First-principles data

A (110) slab of antifluorite diberyllium boride (thickness t = 9.7 Å) was studied in GGA-PBE, where its density of states within about 0.2 eV of the Fermi level equals 0.258 states/eV per atom. A nanosheet of rhombohedral In2Te3 (diindium tritelluride) (R-3m) (number of layers: 1) was studied in r²SCAN+rVV10, where its density of states within about 0.2 eV of the Fermi level equals 0.314 states/eV per atom. Within GGA-PBEsol, a (100) film of Pt2GeSi (about 7 Å thick (on the ordered crystal's own axes), with Zr for the outermost Ge) is found to have a density of states within about 0.2 eV of the Fermi level of 0.360 states/eV per atom. Within r²SCAN, L12 Pt3Fe (Pm-3m) (remark: not the ground state) is found to have a density of states within about 0.2 eV of the Fermi level of 0.768 states/eV per atom, a mean Fermi velocity of 4.073 10⁵ m/s, a spin polarisation near the Fermi level of -21.79 % and a largest spin moment on one atom of 3.489 μB. When it is measured, the ordered moment is 3.3 μB (Cu3Au type, for Fe, atomically ordered, neutron diffraction). A (100) slab of tetragonal ordered Ge0.5SiSn0.5C (I-4m2) (thickness t = 5.3 Å) was studied in GGA-PBE, where its density of states within about 0.2 eV of the Fermi level equals 0.488 states/eV per atom. A (10-10) slab of hexagonal InSn (P63/mmc) (thickness t = 4.0 Å) was studied in r²SCAN (remark: doubtful), where its density of states within about 0.2 eV of the Fermi level equals 0.681 states/eV per atom. Within GGA-PBEsol, a slab model of the (100) surface of WGeSi (~8 Å thick, outermost Ge replaced by Sn) is found to have a density of states within about 0.2 eV of the Fermi level of 0.545 states/eV per atom. Within GGA-PBEsol, a (100) slab of orthorhombic KHg2 (Imma) (thickness t = 7.6 Å) is found to have a density of states within about 0.2 eV of the Fermi level of 0.421 states/eV per atom. A slab model of the (001) surface of AlAs (aluminum arsenide) (~8 Å thick, outermost Al replaced by Sb) was studied in r²SCAN, where its density of states within about 0.2 eV of the Fermi level equals 0.428 states/eV per atom. Within GGA-PBEsol, a (110) slab of Heusler TiFe2Sn (thickness t = 6.3 Å) (remark: doubtful) is found to have a density of states within about 0.2 eV of the Fermi level of 1.394 states/eV per atom. Within GGA-PBE, orthorhombic Mg2Cd (Cmcm) is found to have a density of states within about 0.2 eV of the Fermi level of 0.318 states/eV per atom. Within r²SCAN, a (110) film of Mn2PdNi (about 8 Å thick (on the ordered crystal's own axes), with Co for the outermost Mn) is found to have a density of states within about 0.2 eV of the Fermi level of 0.604 states/eV per atom, a spin polarisation near the Fermi level of -43.13 % and a largest spin moment on one atom of 3.725 μB.